Within WC, Mg2AuInS4 (I-42m) is found to have a computed band gap of 1.06 eV.

TiSe (Pnma) (-3.6% biaxial strain in the (001) plane) was studied in GGA-PBEsol, where its 589 nm reflectivity equals 48.18 %, its n at 589 nm equals 2.750, its absorption index k at 589 nm equals 2.677, its n at 193 nm equals 2.200 and its absorption index k at 193 nm equals 2.387.

Within DFT-LDA, AuS (P21/c) is found to have a computed band gap of 0.24 eV.

TaTiCo3Cu (R3m) was studied in HSE06 hybrid DFT (remark: without LO-TO splitting), where its maximum zone-center phonon frequency (no LO-TO splitting) equals 423 1/cm.

SrAu4Sn (F-43m) was studied in GGA-PBEsol, where its E_f equals -0.42 eV per atom.

Within B3LYP, PbCd3SeTe3 (Pmm2) (+0.5% biaxial strain in the (001) plane) is found to have a computed Eg (direct) of 2.582 eV.

Within HSE06 hybrid DFT, BaMn2NP (Cmcm) (at 10 GPa) (remark: not the ground state; doubtful: the result may owe much to the strain of another method's geometry) is found to have a magnetic moment per atom of 1.22 μB/atom.

Within r²SCAN+SOC, Au5Zn3 (P4/mmm) (remark: doubtful: it includes the strain energy of another functional's geometry) is found to have an E_f of -0.19 eV per atom.